DFT results

hybrid DFT (HSE06) predicts that substitutional F at the O site in a-InGaZnO with In:Ga:Zn = 1:3:6 (O site originally coordinated by Ga (1.83 Å) and three Zn (1.94, 1.94 and 2.40 Å)) (remark: a learned potential made the glass; not checked against measurements; one site in one model) has a reaction energy for filling the oxygen vacancy with ½F$_2$ (charge state 0 → +1, Fermi level at the CBM, negative if favorable) of -3.95 eV and a reaction energy for filling the oxygen vacancy with ½F$_2$ (charge state +2 → +1, Fermi level at the CBM, negative if favorable) of -4.50 eV.
HSE06 (relaxed in HSE06) predicts that substitutional F at the O site in a-InGaZnO with In:Ga:Zn = 3:1:1 (at an O site with original In–O bond lengths of 2.10, 2.18, 2.23 and 2.40 Å) (remark: a learned potential made the glass; not checked against measurements; one site in one model) has a reaction energy for filling the oxygen vacancy with ½F$_2$ (charge state 0 → +1, Fermi level at the CBM, negative if favorable) of -4.56 eV and a reaction energy for filling the oxygen vacancy with ½F$_2$ (charge state +2 → +1, Fermi level at the CBM, negative if favorable) of -4.19 eV.
DD-PBE0 predicts that substitutional F at the O site in a-InGaZnO with In:Ga:Zn = 10:1:1 (O site, original bond lengths 1.97 Å (Zn), 2.13 Å (In), 2.15 Å (Ga), 2.21 Å (In)) (remark: a learned potential made the glass; not checked against measurements; one site in one model) has a reaction energy for filling the oxygen vacancy with ½F$_2$ (charge state +2 → +1, Fermi level at the CBM, negative if favorable) of -4.34 eV.
DD-PBE0 gives F on O's site in amorphous In-Ga-Zn oxide (In:Ga:Zn = 1:1:4) (at an O site originally bonded to Zn at 1.87 Å, Zn at 1.92 Å, Zn at 1.93 Å, In at 2.24 Å) (remark: a learned potential made the glass; not checked against measurements; one site in one model) a reaction energy for filling the oxygen vacancy with ½F$_2$ (charge state 0 → +1, Fermi level at the CBM, negative if favorable) of -3.35 eV and a reaction energy for filling the oxygen vacancy with ½F$_2$ (charge state +2 → +1, Fermi level at the CBM, negative if favorable) of -5.10 eV.
DFT (r2SCAN) predicts that N on O's site in amorphous In-Ga oxide (In:Ga = 1:1) (at an O site originally bonded to Ga at 1.84 Å, Ga at 1.86 Å, In at 2.08 Å) (remark: a learned potential made the glass; not checked against measurements, and a related check on crystals missed; one site in one model) has a reaction energy for filling the oxygen vacancy with ½N$_2$ (charge state 0 → -1, Fermi level at the CBM, negative if favorable) of 0.58 eV and a reaction energy for filling the oxygen vacancy with ½N$_2$ (charge state +2 → -1, Fermi level at the CBM, negative if favorable) of 1.67 eV.
hybrid DFT (HSE06) predicts that nitrogen substituting for oxygen in amorphous gallium zinc oxide with Ga:Zn = 1:5 (at an O site with original Zn–O bond lengths of 1.89, 1.94, 1.96 and 2.19 Å) (remark: a learned potential made the glass; not checked against measurements, and a related check on crystals missed; one site in one model) has a reaction energy for filling the oxygen vacancy with ½N$_2$ (charge state 0 → -1, Fermi level at the CBM, negative if favorable) of 0.68 eV and a reaction energy for filling the oxygen vacancy with ½N$_2$ (charge state +2 → -1, Fermi level at the CBM, negative if favorable) of -0.11 eV.
DFT (r2SCAN) predicts that chlorine incorporated in place of oxygen in an amorphous InGaZnO$_4$ network quenched at 3 kelvin per picosecond (O site, original bond lengths Ga–O 1.85 Å, Zn–O 1.96 Å, In–O 2.16 and 2.38 Å) (remark: a learned potential made the glass; not checked against measurements; one site in one model) has a reaction energy for filling the oxygen vacancy with ½Cl$_2$ (charge state 0 → +1, Fermi level at the CBM, negative if favorable) of -1.04 eV and a reaction energy for filling the oxygen vacancy with ½Cl$_2$ (charge state +2 → +1, Fermi level at the CBM, negative if favorable) of -2.30 eV.
HISS gives Cl on O's site in amorphous In-Ga-Zn oxide (In:Ga:Zn = 3:2:1) (at an O site originally bonded to Ga at 1.88 Å, Zn at 1.98 Å, In at 2.36 Å, In at 2.58 Å) (remark: a learned potential made the glass; not checked against measurements; one site in one model) a reaction energy for filling the oxygen vacancy with ½Cl$_2$ (charge state 0 → +1, Fermi level at the CBM, negative if favorable) of -3.00 eV and a reaction energy for filling the oxygen vacancy with ½Cl$_2$ (charge state +2 → +1, Fermi level at the CBM, negative if favorable) of -3.57 eV.
hybrid DFT (HSE06) gives N on O's site in amorphous In-Ga-Zn oxide (In:Ga:Zn = 1:1:2) (at an O site originally bonded to Zn at 1.93 Å, Zn at 2.01 Å, In at 2.08 Å, Zn at 2.11 Å) (remark: a learned potential made the glass; not checked against measurements, and a related check on crystals missed; one site in one model) a reaction energy for filling the oxygen vacancy with ½N$_2$ (charge state 0 → -1, Fermi level at the CBM, negative if favorable) of 1.42 eV and a reaction energy for filling the oxygen vacancy with ½N$_2$ (charge state +2 → -1, Fermi level at the CBM, negative if favorable) of 0.58 eV.
DFT (r2SCAN) predicts that substitutional F at the O site in a-InGaZnO with In:Ga:Zn = 5:1:6 (O site originally coordinated by two Zn at 1.90 and 1.93 Å and one In at 2.09 Å) (remark: a learned potential made the glass; not checked against measurements; one site in one model; includes a lasting rearrangement of the glass) has a reaction energy for filling the oxygen vacancy with ½F$_2$ (charge state 0 → +1, Fermi level at the CBM, negative if favorable) of -4.97 eV and a reaction energy for filling the oxygen vacancy with ½F$_2$ (charge state +2 → +1, Fermi level at the CBM, negative if favorable) of -4.29 eV.
HSE06 (relaxed in HSE06) predicts that substitutional Cl at the O site in a-InGaZnO with In:Ga:Zn = 1:2:1 (O site originally coordinated by three Zn at 1.93, 1.94 and 2.01 Å and one Ga at 2.02 Å) (remark: a learned potential made the glass; not checked against measurements; one site in one model) has a reaction energy for filling the oxygen vacancy with ½Cl$_2$ (charge state 0 → +1, Fermi level at the CBM, negative if favorable) of -2.57 eV and a reaction energy for filling the oxygen vacancy with ½Cl$_2$ (charge state +2 → +1, Fermi level at the CBM, negative if favorable) of -2.42 eV.
DFT (r2SCAN) gives nitrogen substituting for oxygen in amorphous gallium zinc oxide with Ga:Zn = 1:1 (on a host O site, original nearest neighbours Ga (1.92 Å), Ga (1.96 Å), Zn (2.00 Å) and Zn (2.21 Å)) (remark: a learned potential made the glass; not checked against measurements, and a related check on crystals missed; one site in one model) a reaction energy for filling the oxygen vacancy with ½N$_2$ (charge state 0 → -1, Fermi level at the CBM, negative if favorable) of -1.05 eV and a reaction energy for filling the oxygen vacancy with ½N$_2$ (charge state +2 → -1, Fermi level at the CBM, negative if favorable) of -1.39 eV.
hybrid DFT (HSE06) gives F on O's site in amorphous In-Ga-Zn oxide (In:Ga:Zn = 2:1:3) (at an O site originally bonded to Zn at 1.94 Å, Zn at 1.97 Å, In at 2.12 Å, In at 2.27 Å) (remark: a learned potential made the glass; not checked against measurements; one site in one model) a reaction energy for filling the oxygen vacancy with ½F$_2$ (charge state 0 → +1, Fermi level at the CBM, negative if favorable) of -4.18 eV and a reaction energy for filling the oxygen vacancy with ½F$_2$ (charge state +2 → +1, Fermi level at the CBM, negative if favorable) of -3.87 eV.
hybrid DFT (HSE06) gives nitrogen substituting for oxygen in amorphous indium zinc oxide with In:Zn = 1:5 (O site originally coordinated by three Zn at 1.96, 1.98 and 2.00 Å and one In at 2.23 Å) (remark: a learned potential made the glass; not checked against measurements, and a related check on crystals missed; one site in one model) a reaction energy for filling the oxygen vacancy with ½N$_2$ (charge state 0 → -1, Fermi level at the CBM, negative if favorable) of 0.52 eV and a reaction energy for filling the oxygen vacancy with ½N$_2$ (charge state +2 → -1, Fermi level at the CBM, negative if favorable) of 0.33 eV.
HISS gives substitutional N at the O site in a-InGaZnO with In:Ga:Zn = 4:1:1 (averaged across sites) (remark: a learned potential made the glass; not checked against measurements, and a related check on crystals missed; only 7 of 14 sites gave a value; the sites that gave a value needn't be typical) a reaction energy for filling the oxygen vacancy with ½N$_2$ (charge state 0 → -1, Fermi level at the CBM, negative if favorable) of 0.43 eV.
HSE06 (relaxed in HSE06) predicts that F on O's site in amorphous In-Ga-Zn oxide (In:Ga:Zn = 1:3:2) (at an O site originally bonded to Ga at 1.89 Å, Zn at 1.99 Å, Zn at 1.99 Å, Zn at 2.00 Å) (remark: a learned potential made the glass; not checked against measurements; one site in one model) has a reaction energy for filling the oxygen vacancy with ½F$_2$ (charge state 0 → +1, Fermi level at the CBM, negative if favorable) of -4.37 eV and a reaction energy for filling the oxygen vacancy with ½F$_2$ (charge state +2 → +1, Fermi level at the CBM, negative if favorable) of -4.02 eV.
HISS predicts that substitutional Cl at the O site in a-InGaZnO with In:Ga:Zn = 1:4:1 (first shell of the O site before the defect is introduced: Ga at 1.91 Å, Zn at 1.92 Å, In at 2.44 Å) (remark: a learned potential made the glass; not checked against measurements; one site in one model) has a reaction energy for filling the oxygen vacancy with ½Cl$_2$ (charge state 0 → +1, Fermi level at the CBM, negative if favorable) of -2.54 eV and a reaction energy for filling the oxygen vacancy with ½Cl$_2$ (charge state +2 → +1, Fermi level at the CBM, negative if favorable) of -2.80 eV.
hybrid DFT (HSE06) predicts that substitutional F at the O site in a-InGaZnO with In:Ga:Zn = 2:1:1 (first shell of the O site before the defect is introduced: Ga at 1.87 Å, In at 2.10 and 2.25 Å) (remark: a learned potential made the glass; not checked against measurements; one site in one model) has a reaction energy for filling the oxygen vacancy with ½F$_2$ (charge state 0 → +1, Fermi level at the CBM, negative if favorable) of -4.63 eV and a reaction energy for filling the oxygen vacancy with ½F$_2$ (charge state +2 → +1, Fermi level at the CBM, negative if favorable) of -4.36 eV.
DFT (r2SCAN) predicts that nitrogen substituting for oxygen in amorphous indium gallium oxide with In:Ga = 3:1 (on a threefold-coordinated O site with In neighbors at 2.06, 2.07 and 2.10 Å in the pristine host) (remark: a learned potential made the glass; not checked against measurements, and a related check on crystals missed; one site in one model; in a larger cell the conduction band may take its electrons) has a reaction energy for filling the oxygen vacancy with ½N$_2$ (charge state 0 → -1, Fermi level at the CBM, negative if favorable) of 1.67 eV and a reaction energy for filling the oxygen vacancy with ½N$_2$ (charge state +2 → -1, Fermi level at the CBM, negative if favorable) of 2.56 eV.
HSE06 (relaxed in HSE06) predicts that chlorine substituting for oxygen in amorphous indium gallium oxide with In:Ga = 1:2 (O site originally coordinated by two Ga at 1.84 and 1.88 Å and one In at 2.17 Å) (remark: a learned potential made the glass; not checked against measurements; one site in one model) has a reaction energy for filling the oxygen vacancy with ½Cl$_2$ (charge state 0 → +1, Fermi level at the CBM, negative if favorable) of -1.91 eV and a reaction energy for filling the oxygen vacancy with ½Cl$_2$ (charge state +2 → +1, Fermi level at the CBM, negative if favorable) of -0.59 eV.
HISS gives N on O's site in amorphous In-Zn oxide (In:Zn = 2:1) (at an O site originally bonded to Zn at 2.07 Å, Zn at 2.10 Å, In at 2.17 Å, In at 2.32 Å) (remark: a learned potential made the glass; not checked against measurements, and a related check on crystals missed; one site in one model) a reaction energy for filling the oxygen vacancy with ½N$_2$ (charge state +2 → -1, Fermi level at the CBM, negative if favorable) of 1.24 eV.
HISS gives substitutional F at the O site in a-InGaZnO with In:Ga:Zn = 2:1:2 (first shell of the O site before the defect is introduced: Zn at 1.98 Å, In at 2.08 and 2.09 Å) (remark: a learned potential made the glass; not checked against measurements; one site in one model) a reaction energy for filling the oxygen vacancy with ½F$_2$ (charge state 0 → +1, Fermi level at the CBM, negative if favorable) of -4.57 eV and a reaction energy for filling the oxygen vacancy with ½F$_2$ (charge state +2 → +1, Fermi level at the CBM, negative if favorable) of -5.24 eV.
HISS gives fluorine substituting for oxygen in amorphous gallium zinc oxide with Ga:Zn = 1:2 (at an O site with original Zn–O bond lengths of 1.90, 1.92, 1.95 and 2.04 Å) (remark: a learned potential made the glass; not checked against measurements; one site in one model) a reaction energy for filling the oxygen vacancy with ½F$_2$ (charge state 0 → +1, Fermi level at the CBM, negative if favorable) of -3.97 eV and a reaction energy for filling the oxygen vacancy with ½F$_2$ (charge state +2 → +1, Fermi level at the CBM, negative if favorable) of -5.29 eV.
DFT (r2SCAN) predicts that F on O's site in amorphous Ga2O3 (at an O site originally bonded to Ga at 1.86 Å, Ga at 1.86 Å, Ga at 1.91 Å) (remark: a learned potential made the glass; not checked against measurements; one site in one model) has a reaction energy for filling the oxygen vacancy with ½F$_2$ (charge state 0 → +1, Fermi level at the CBM, negative if favorable) of -4.01 eV and a reaction energy for filling the oxygen vacancy with ½F$_2$ (charge state +2 → +1, Fermi level at the CBM, negative if favorable) of -6.28 eV.
hybrid DFT (HSE06) predicts that F on O's site in amorphous In-Zn oxide (In:Zn = 1:1) (at an O site originally bonded to Zn at 1.93 Å, In at 2.11 Å, In at 2.13 Å, In at 2.62 Å) (remark: a learned potential made the glass; not checked against measurements; one site in one model) has a reaction energy for filling the oxygen vacancy with ½F$_2$ (charge state 0 → +1, Fermi level at the CBM, negative if favorable) of -4.30 eV and a reaction energy for filling the oxygen vacancy with ½F$_2$ (charge state +2 → +1, Fermi level at the CBM, negative if favorable) of -4.28 eV.
HISS gives fluorine substituting for oxygen in amorphous indium zinc oxide with In:Zn = 5:1 (at an O site with original In–O bond lengths of 2.08, 2.13, 2.17 and 2.27 Å) (remark: a learned potential made the glass; not checked against measurements; one site in one model; includes a lasting rearrangement of the glass) a reaction energy for filling the oxygen vacancy with ½F$_2$ (charge state 0 → +1, Fermi level at the CBM, negative if favorable) of -5.20 eV and a reaction energy for filling the oxygen vacancy with ½F$_2$ (charge state +2 → +1, Fermi level at the CBM, negative if favorable) of -4.91 eV.
HSE06 (relaxed in HSE06) gives F on O's site in amorphous In-Ga-Zn oxide (In:Ga:Zn = 4:2:3) (mean over sites) (remark: a learned potential made the glass; not checked against measurements) a reaction energy for filling the oxygen vacancy with ½F$_2$ (charge state 0 → +1, Fermi level at the CBM, negative if favorable) of -4.44 eV.
DFT (r2SCAN) gives chlorine substituting for oxygen in amorphous indium gallium oxide with In:Ga = 1:5 (O site originally coordinated by two Ga at 1.85 and 1.86 Å and one In at 2.18 Å) (remark: a learned potential made the glass; not checked against measurements; one site in one model) a reaction energy for filling the oxygen vacancy with ½Cl$_2$ (charge state 0 → +1, Fermi level at the CBM, negative if favorable) of -1.80 eV and a reaction energy for filling the oxygen vacancy with ½Cl$_2$ (charge state +2 → +1, Fermi level at the CBM, negative if favorable) of -3.02 eV.
DFT (r2SCAN) predicts that Cl on O's site in amorphous In2O3 (at an O site originally bonded to In at 2.12 Å, In at 2.15 Å, In at 2.17 Å, In at 2.47 Å) (remark: a learned potential made the glass; not checked against measurements; one site in one model) has a reaction energy for filling the oxygen vacancy with ½Cl$_2$ (charge state 0 → +1, Fermi level at the CBM, negative if favorable) of -2.50 eV and a reaction energy for filling the oxygen vacancy with ½Cl$_2$ (charge state +2 → +1, Fermi level at the CBM, negative if favorable) of -1.41 eV.